## reaction (CH3)2NNH2* → N(CH3)2* + NH2* on Ru(0001) precovered with 1.9 (MeCp) per nm², surface cell area 1.59 nm²
harmonic transition-state theory on RPBE//rev-vdW-DF2 results
remark: may be too fast, as any rise to the separated fragments isn't counted; the reactant is unbound in this method, so this means little
log10 of the forward rate coefficient in s⁻¹ at 200 °C: 10.2
log10 of the forward rate coefficient in s⁻¹ at 300 °C: 10.8
log10 of the forward rate coefficient in s⁻¹ at 400 °C: 11.2

## CH4_ads → CH3_ads + H_ads on aluminum-terminated NiAl(100)
harmonic transition-state theory on r²SCAN+rVV10//rev-vdW-DF2 results
remark: the same calculation in rev-vdW-DF2 missed its lab check on barriers
log10 of the forward rate coefficient in s⁻¹ at 200 °C: 1.5
log10 of the forward rate coefficient in s⁻¹ at 300 °C: 2.9
log10 of the forward rate coefficient in s⁻¹ at 400 °C: 3.9
300 °C reverse rate constant per site at unit coverages, log10(k/s⁻¹): -2.4
log10 of the probability of reaction per surface impingement from the gas at 300 °C: -8.6

## reaction Ir(acac)3* → Ir(acac)2* + acac* on Ir(111) precovered with 3.1 C2H5 per nm², 1.61 nm² cell, acac: acetylacetonate
harmonic transition-state theory on r²SCAN+rVV10//rev-vdW-DF2 results
remark: the same calculation in rev-vdW-DF2 missed its lab check on clean surfaces' barriers; DFT didn't follow the whole path; may be too fast, as any rise to the separated fragments isn't counted
log10 of the forward rate coefficient in s⁻¹ at 200 °C: -3.6
log10 of the forward rate coefficient in s⁻¹ at 300 °C: -0.8
log10 of the forward rate coefficient in s⁻¹ at 400 °C: 1.2

## reaction RhCp(CO)2* → Rh(CO)2* + (Cp)* on Rh(111) precovered with 7.6 CO per nm², surface cell area 1.57 nm²
harmonic transition-state theory on optB88-vdW//rev-vdW-DF2 results
remark: the same calculation in rev-vdW-DF2 missed its lab check on clean surfaces' barriers; DFT didn't follow the whole path; may be too fast, as any rise to the separated fragments isn't counted
log10 of the forward rate coefficient in s⁻¹ at 200 °C: -4.2
log10 of the forward rate coefficient in s⁻¹ at 300 °C: -1.3
log10 of the forward rate coefficient in s⁻¹ at 400 °C: 0.7
log10 of the reactive uptake coefficient at 300 °C, excluding site blocking by the layer: 0.0

## surface reaction Si3H8_ad → SiH3SiH2SiH2_ad + H_ad on Si-terminated MoSi2(112) (tetragonal phase) in the presence of 8.1 coadsorbed Cl per nm², surface cell area 1.24 nm²
harmonic transition-state theory on r²SCAN+rVV10//rev-vdW-DF2 results
remark: the same calculation in rev-vdW-DF2 missed its lab check on clean surfaces' barriers; the surface itself rearranges; the layer has a lower arrangement that the search missed; the layer rearranges into a higher form than its reference, and a lower one may exist; may include a further rebuilding of the surface
log10 of the forward rate coefficient in s⁻¹ at 200 °C: -3.9
log10 of the forward rate coefficient in s⁻¹ at 300 °C: -1.1
log10 of the forward rate coefficient in s⁻¹ at 400 °C: 0.9

## reaction MoO2(acac)2* → MoO2(CH3C(O)CHC(CH2)O)(acac)* + H* on Mo(111), acac: acetylacetonate
harmonic transition-state theory on rev-vdW-DF2 results
remark: this method missed its lab check on barriers
log10 of the forward rate coefficient in s⁻¹ at 200 °C: 10.7
log10 of the forward rate coefficient in s⁻¹ at 300 °C: 11.1
log10 of the forward rate coefficient in s⁻¹ at 400 °C: 11.4
300 °C reverse rate constant per site at unit coverages, log10(k/s⁻¹): -0.4
log10 of the probability of reaction per surface impingement from the gas at 300 °C: 0.0

## the reaction SiCl4* → SiCl3* + Cl* on Si-terminated CoSi2(111) precovered with 3.6 CO per nm², 1.12 nm² cell
harmonic transition-state theory on rev-vdW-DF2 results
remark: this method missed its lab check on clean surfaces' barriers; may be too fast, as any rise to the separated fragments isn't counted
log10 of the forward rate coefficient in s⁻¹ at 200 °C: -0.5
log10 of the forward rate coefficient in s⁻¹ at 300 °C: 1.8
log10 of the forward rate coefficient in s⁻¹ at 400 °C: 3.4
log10 of the reactive uptake coefficient at 300 °C, excluding site blocking by the layer: -10.3